First-principles data

Q: What does DFT-PBE give for a lanthanum-on-strontium substitution in cubic SrTiO$_{3}$ (1 in 8)?
A: The ΔE$_{sub}$ is -1.1 eV.

Q: What does DFT-PBEsol give for a germanium-on-aluminum substitution (4-fold site) in PtCuAl$_{4}$ intermetallic in R$\bar{3}$m (1 in 16)?
A: The ΔE$_{sub}$ is 0.5 eV.

Q: What does MACE-MPA-0 (machine-learned potential) give for a bromine-on-sulfur substitution (5-fold site) in a sheet of Sb$_{4}$S$_{3}$Te$_{3}$ (1 in 6)?
A: The ΔE$_{sub}$ is -0.6 eV.

Q: What does DFT-PBE give for a strontium-on-barium substitution (site 1 of 2) in barium hafnium titanium oxide (Ba$_{3}$HfTi$_{2}$O$_{9}$) in Pmm2 (1 in 6)?
A: The ΔE$_{sub}$ is 0.0 eV.

Q: What does DFT-PBEsol give for a carbon-on-nitrogen substitution in gamma-Ge$_{3}$N$_{4}$ in Fd$\bar{3}$m (1 in 16)?
A: The ΔE$_{sub}$ is 3.3 eV.

Q: What does DFT-PBEsol give for an iron-on-cobalt substitution in yttrium cobalt germanide (YCo$_{2}$Ge$_{2}$) in I4/mmm (1 in 10)?
A: The ΔE$_{sub}$ is 0.2 eV.

Task: estimate the DFT (LDA) result for a tin-on-germanium substitution (next to 3 Ge and 1 Si) in Ge$_{2}$Si in Pmn2$_{1}$ (1 in 16) (remark: doubtful).
Answer: ΔE$_{sub}$ 0.3 eV

Q: What does MACE-MPA-0 (machine-learned potential) give for a bromine-on-chlorine substitution (next to 2 Ti) in a sheet of ZnTiO$_{2}$Cl$_{2}$ (1 in 8)?
A: The ΔE$_{sub}$ is 0.4 eV.

Q: What does PET-OMat-S (machine-learned potential) give for a tantalum-on-zirconium substitution in Zr$_{2}$Rh$_{4}$AlPb intermetallic in R$\bar{3}$m (1 in 8)?
A: The ΔE$_{sub}$ is 1.0 eV.

Task: estimate the DFT-PBEsol result for Te substituting for I in KIF4 in Fmmm (1 in 4).
Answer: ΔE$_{sub}$ -1.2 eV

Task: estimate the MACE-MPA-0 (machine-learned potential) result for an arsenic-on-phosphorus substitution in zinc-blende AlP (1 in 16).
Answer: ΔE$_{sub}$ 0.3 eV

Task: estimate the PET-MAD-S 1.6 (machine-learned potential) result for Ge substituting for Si (next to 3 Hf, 2 Si and 4 Ti) in HfTiSi2 in Pmn21 (1 in 16).
Answer: ΔE$_{sub}$ 0.4 eV

Q: What does DFT-r2SCAN give for an antimony-on-titanium substitution (site 1 of 2) in lanthanum titanium tantalum oxide (LaTi$_{2}$TaO$_{8}$) in I$\bar{4}$m2 (1 in 6) (remark: doubtful: it includes the strain energy of another functional's geometry)?
A: The ΔE$_{sub}$ is 7.5 eV.

Q: What does PET-OMat-S (machine-learned potential) give for a gallium-on-indium substitution in Li$_{2}$PdIn intermetallic in F$\bar{4}$3m (1 in 8)?
A: The ΔE$_{sub}$ is -0.2 eV.

Task: estimate the SevenNet-l3i5 (machine-learned potential) result for Sb substituting for Ge in Ge3SiO8 in R-3 (1 in 6).
Answer: ΔE$_{sub}$ 0.8 eV

Task: estimate the RPBE result for an yttrium-on-zirconium substitution (site 2 of 2) in hafnium zirconium oxide (HfZr$_{3}$O$_{8}$) in Pmm2 (1 in 6) (remark: doubtful: it includes the strain energy of another functional's geometry).
Answer: ΔE$_{sub}$ 1.9 eV

Task: estimate the BLYP result for Se substituting for P (site 2 of 2) in Al4P3As in P-4m2 (under +1.5% of biaxial strain in the (001) plane, 1 in 12) (remark: doubtful: it includes the strain energy of another functional's geometry).
Answer: ΔE$_{sub}$ 1.0 eV

Q: What does DFT-PBEsol give for a phosphorus-on-silicon substitution in SiGe$_{3}$ in P$\bar{4}$m2 (1 in 8)?
A: The ΔE$_{sub}$ is 0.5 eV.

Q: What does MACE-MPA-0 (machine-learned potential) give for Hg substituting for Al (next to 8 Al, 1 Nb and 3 Ta) in TaNbAl6 in C2/m (1 in 18)?
A: The ΔE$_{sub}$ is 1.5 eV.

Q: What does DFT-r2SCAN give for Sn substituting for In (site 2 of 6) in In6N5P in P3m1 (1 in 24) (remark: doubtful)?
A: The ΔE$_{sub}$ is 0.7 eV.

Task: estimate the DFT-PBE result for Ge substituting for In (site 2 of 5) in In5PAs4 in Cm (1 in 15) (remark: doubtful: it includes the strain energy of another functional's geometry).
Answer: ΔE$_{sub}$ 0.9 eV

Task: estimate the DFT-PBE result for an indium-on-lead substitution in Li$_{3}$Pb intermetallic in Fm$\bar{3}$m (1 in 8) (remark: doubtful: it includes the strain energy of another functional's geometry).
Answer: ΔE$_{sub}$ 0.3 eV

Task: estimate the DFT-PBEsol result for Hf substituting for Ti in Ti6Ni16Ge7 in Fm-3m (1 in 6).
Answer: ΔE$_{sub}$ -0.4 eV

Q: What does DFT-PBEsol give for a bismuth-on-tin substitution in SnGe$_{2}$O$_{6}$ in C2 (1 in 4)?
A: The ΔE$_{sub}$ is 2.3 eV.

Task: estimate the PBE+D3(BJ) result for a molybdenum-on-tungsten substitution (next to 6 S) in WSeS in P3m1 (1 in 12).
Answer: ΔE$_{sub}$ -0.2 eV

Q: What does DFT (LDA) give for a cobalt-on-gallium substitution in scandium gallium nitride (Sc$_{3}$GaN$_{4}$) in R$\bar{3}$m (1 in 4) (remark: doubtful: it includes the strain energy of another functional's geometry)?
A: The ΔE$_{sub}$ is 0.6 eV.

Task: estimate the DFT-PBEsol result for Ge substituting for P (next to 1 B) in GaB2P3 in P3m1 (1 in 12) (remark: doubtful).
Answer: ΔE$_{sub}$ 1.2 eV

Task: estimate the DFT-PBE result for a cadmium-on-gallium substitution in yttrium scandium gallium nitride (Y$_{2}$ScGaN$_{4}$) in R3m (1 in 4) (remark: doubtful: it includes the strain energy of another functional's geometry).
Answer: ΔE$_{sub}$ 2.0 eV

Q: What does DFT-r2SCAN give for a gold-on-silver substitution (site 1 of 5) in Ag$_{5}$CuSn$_{2}$ intermetallic in Pm (1 in 20) (remark: doubtful: it includes the strain energy of another functional's geometry)?
A: The ΔE$_{sub}$ is -0.2 eV.

Task: estimate the PET-OMat-S (machine-learned potential) result for Ga substituting for Sn in SnGe in F-43m (1 in 16).
Answer: ΔE$_{sub}$ 0.0 eV

Task: estimate the DFT (LDA) result for Ga substituting for Al (next to 1 As and 3 Sb) in Al3BiAsSb in P3m1 (1 in 12).
Answer: ΔE$_{sub}$ 0.2 eV

Task: estimate the MACE-MPA-0 (machine-learned potential) result for an antimony-on-silicon substitution (next to 3 Co and 6 Ti) in Ti$_{3}$Co$_{3}$GeSi$_{2}$ in P$\bar{6}$ (1 in 6).
Answer: ΔE$_{sub}$ 1.5 eV